Simulation summary

BEEF-vdW on rev-vdW-DF2 geometries gives an ordered monolayer of the aminosilane C16H34F3NSi (O-H* + R-SiMe2(NMe2) → O-SiMe2R* + HNMe2, R = 12,12,12-trifluorododecyl) on α-cristobalite SiO2(101) with 4.9 Q³ silanols per nm² (grafting density 2.45 molecules/nm², 2 per simulation cell) (remark: this kind of calculation missed its lab check; such changes were mostly too negative) a Φ_coated − Φ_uncoated (step in E_vac at zero band bending) of -0.46 eV.
transition-state theory on r2SCAN+rVV10 predicts that the reaction N-AlMe(OiPr)* + N → N-Al(OiPr)(CH2)* + NH (hydrogen abstraction by a radical; following N-H* + AlMe2(OiPr) → N-AlMe(OiPr)* + CH4; the grafted Al is bonded to one N and one NH2 of the surface) on AlN(10-10) with every surface Al capped by one NH2 and every surface N by one H (0.93 nm² supercell) (remark: not checked against measurements; the products lie above the transition state) has a log10 of the reaction rate per free site (s⁻¹) from the gas phase at 1 Torr and 100 °C of -1.1, a log10 of the reaction rate per free site (s⁻¹) from the gas phase at 1 Torr and 200 °C of 0.2, a log10 of the reaction rate per free site (s⁻¹) from the gas phase at 1 Torr and 300 °C of 1.0, a log10 of the reaction rate per free site (s⁻¹) from the gas phase at 1 Torr and 400 °C of 1.6, a decadic logarithm of the unimolecular rate constant (s⁻¹) for reaction of the adsorbed complex at 100 °C of 4.4 and a decadic logarithm of the unimolecular rate constant (s⁻¹) for reaction of the adsorbed complex at 200 °C of 6.2.
HISS gives an O dangling bond (backed by one Si) with added H near the interface of SiO2 on Si0.75Ge0.25(001) strained to Si (5.4 Å into the amorphous SiO2 from interface 1) (remark: one site in one model; a lower structure may be missing; the same calculation in HSE06 missed its lab check) a binding energy of H in the p-type limit (EF at the Si0.75Ge0.25 VBM, free-atom reference, positive if bound) of 5.31 eV, a binding energy relative to an isolated H atom with the Fermi level at midgap of Si0.75Ge0.25 (positive = bound) of 4.73 eV and an energy released on binding a free H atom with the Fermi level at the bottom of the Si0.75Ge0.25 conduction band of 4.14 eV.
LDA on r2SCAN+rVV10 geometries gives an M-phase (P21/c) ZrO2 (111) film with 3 layers of metal ions and vacuum on both sides (4 O replaced by 2 F apiece on each surface per 49 Å² cell) (remark: not checked against measurements) a surface energy per unit area (mean of both faces, relative to the crystal and free HF and H2O at 0 K) of -0.90 J/m^2, an energy above the monoclinic bulk (space group P21/c), with HF and H2O referenced to the free molecules at 0 K of -460.9 meV per cation, a ΔE per O → 2 F exchange vs. the bare slab (HF in, H2O out, negative if favorable) of -1.849 eV and a size of the vacuum-level shift from one face to the other of 0.00 eV.